r²SCAN run on Ni₂Ru₂GeSi in P4mm, tetragonal finished: total magnetic moment per atom = 0.54 μB/atom
HSE06 run on Ga₂Sc₂La in I4/mmm, tetragonal (remark: doubtful: it includes the strain energy of another functional's geometry) finished: E_form = -0.59 eV/atom
HSE06 run on Cu2ZnSnS4 in I-42m finished: computed Eg^dir = 1.263 eV
r2SCAN+D3(BJ)-ATM run on Y₂KF₇ in Cmmm, orthorhombic finished: mean electronic dielectric constant ε∞ = 2.064, long-wavelength index of refraction (isotropic average) = 1.437
LDA run on Al₃In₂AsSb₄ in R3m, rhombohedral finished: atomic volume = 29.2 Å^3/atom
PBEsol+SOC run on TaNi₆Sb in Cmmm, orthorhombic finished: electronic DOS in a window of about ±0.2 eV centered on the Fermi energy = 0.534 states/eV per atom
r²SCAN run on Zn₂PdMo in P4/mmm, tetragonal finished: electronic DOS in a window of about ±0.2 eV centered on the Fermi energy = 0.464 states/eV per atom, ⟨vF⟩ = 5.801 10⁵ m/s, orientationally averaged unscreened plasma frequency = 6.029 eV, unscreened plasma energy in the basal plane = 6.210 eV, ωp ∥ c = 5.651 eV, mean ρ0 × λ over crystal directions = 9.228 10⁻¹⁶ Ω m²
MS-B86bl run on yttrium dialuminide (YAl₂) in P6/mmm, hexagonal, +2% equibiaxial strain in (0001), other strain components zero (remark: doubtful) finished: total energy per atom referenced to zero strain = 10.18 meV/atom
HSE06 run on NbZr₂HfN₄ in I4/mmm, tetragonal (remark: doubtful: it includes the strain energy of another functional's geometry) finished: E_form = -1.62 eV/atom
PBEsol run on RuNiSrGe₂ in I4̄m2, tetragonal, ε_biax = -1.5% in the (001) plane (remark: without LO-TO splitting) finished: maximum zone-center phonon frequency (no LO-TO splitting) = 295 1/cm
PBEsol run on MoW₃ in P4/nmm, tetragonal, constrained to the Ta₃Mo lattice finished: computed band gap Eg = 0.00 eV
HSE06 run on Ga₂InP₃ in I4̄m2, tetragonal, +3% equibiaxial strain in (001), other strain components zero finished: computed band gap Eg = 1.64 eV
r2SCANh run on SnSH₂ in Cm, monoclinic finished: computed band gap Eg = 2.63 eV
HSE06 run on CsCl-type ZnRh, constrained to the RhAl lattice finished: computed band gap Eg = 0.00 eV
HSE06 run on InRh₂Ba in R3̄m, rhombohedral finished: electronic DOS in a window of about ±0.2 eV centered on the Fermi energy = 0.592 states/eV per atom, ⟨vF⟩ = 4.630 10⁵ m/s
HSE06 run on AlB2-type ScB2 in P6/mmm (remark: doubtful: it includes the strain energy of another functional's geometry) finished: E_form = -0.91 eV/atom [observed: formation enthalpy = -0.915 eV/atom (298 K)]
r²SCAN run on BiIn₂Pt₄Ti₄Sb in I4̄, tetragonal, +4.5% [110] uniaxial strain, lateral dimensions fixed finished: computed band gap Eg = 0.75 eV
r²SCAN run on Zr₂CO in R3̄m, rhombohedral, 4 GPa finished: basal-plane ρe-ph at 300 K = 12.32 uOhm cm, phonon-limited resistivity along the c axis at 300 K = 39.46 uOhm cm, electron-phonon coupling constant λ = 0.468, electron mean free path λ (300 K) = 7.805 nm
PBEsol run on Sc2Se3 in Pnma (remark: without LO-TO splitting) finished: maximum zone-center phonon frequency (no LO-TO splitting) = 278 1/cm
PBEsol run on tetragonal strontium hafnate in I4/mcm, tetragonal, ε_biax = -1.5% in the (110) plane finished: total energy per atom referenced to zero strain = 7.779 meV/atom, mean in-plane stress σ∥ (positive = tensile) = -6.315 GPa
r²SCAN run on CaSrBa₂Se₄ in P2/m, monoclinic finished: computed Eg^dir = 2.373 eV
GW (G0W0@HSE06) run on Ba6MoWO12 in R-3 finished: computed band gap Eg = 4.57 eV
HSE06 run on MoAl2 in Cmmm, on the lattice of TaAl2 (remark: without LO-TO splitting) finished: maximum zone-center phonon frequency (no LO-TO splitting) = 364 1/cm
HSE06 run on W₃Ta₃N₄ in P4mm, tetragonal finished: computed band gap Eg = 0.00 eV